SevenNet-0 (machine-learned potential) gives the (0 1 0) facet of orthorhombic Ca3 Cu2 O5 (Immm) (3.8-Å-thick slab) a surface energy per unit area of 1.05 J/m^2.
HSE06 predicts that the (100) surface of In3P2As (C2) (6.3 Å film) has a surface energy per unit area of 0.67 J/m^2.
GGA-PBEsol predicts that the (10-10) facet of hexagonal Pt2 Si3 (P63/mmc) (6.8-Å-thick slab) has a surface energy per unit area of 2.00 J/m^2.
GGA-PBEsol predicts that the (0 0 1) facet of tetragonal Ag2 Pt3 (I4/mmm) (10.1-Å-thick slab) has a surface energy per unit area of 1.22 J/m^2.
r²SCAN gives the (1 0 0) facet of orthorhombic Hf1 O8 Ti1 V2 (Cmmm) (9.7-Å-thick slab) a surface energy per unit area of 0.90 J/m^2.
HSE06 predicts that the (1 1 0) facet of tetragonal Cu1 Ru4 Zr5 (P4/mmm) (4.6-Å-thick slab) (remark: doubtful: it includes the strain energy of another functional's geometry) has a surface energy per unit area of 2.00 J/m^2.
LDA gives the (0 1 0) facet of orthorhombic Cd1 Hg4 Se1 Te4 (Imm2) (9.1-Å-thick slab) (remark: doubtful: it includes the strain energy of another functional's geometry) a surface energy per unit area of 0.27 J/m^2.
r²SCAN+SOC gives the (1 0 0) facet of tetragonal Au2 Sn1 Sr1 Zn1 (I-4m2) (4.4-Å-thick slab) (remark: doubtful: it includes the strain energy of another functional's geometry) a surface energy per unit area of 0.85 J/m^2.
GGA-PBEsol predicts that the (0 1 0) facet of monoclinic Ga5 In1 Mg6 (C2/m) (12.9-Å-thick slab) has a surface energy per unit area of 0.77 J/m^2.
PET-OMat-S (machine-learned potential) predicts that the (1 0 0) facet of tetragonal Al1 As2 In2 Sb1 (I-4m2) (6.5-Å-thick slab) has a surface energy per unit area of 0.47 J/m^2.
r²SCAN gives the (100) surface of In3PAs2 (Imm2) (4.3 Å film) a surface energy per unit area of 0.50 J/m^2.
r²SCAN predicts that the (11-20) facet of rhombohedral ordered In0.5Al0.5Te (R3m) (6.1-Å-thick slab) has a surface energy per unit area of 0.22 J/m^2.
HISS gives the (1 0 0) facet of orthorhombic Ga5 Zr3 (Cmcm) (8.8-Å-thick slab) (remark: doubtful: it includes the strain energy of another functional's geometry) a surface energy per unit area of 2.20 J/m^2.
r²SCAN gives the (1 0 0) facet of tetragonal Au4 Ca1 Cd2 (I4/mmm) (3.5-Å-thick slab) a surface energy per unit area of 1.07 J/m^2.
vdW-DF2 gives the (0 1 0) facet of orthorhombic Bi1 Co1 Cu1 In1 (Pmc21) (11.0-Å-thick slab) (remark: doubtful: it includes the strain energy of another functional's geometry) a surface energy per unit area of 0.13 J/m^2.
Stillinger-Weber (force field) predicts that the (010) surface of Hg3STe2 (Imm2) (20.1 Å film) has a surface energy per unit area of 0.45 J/m^2.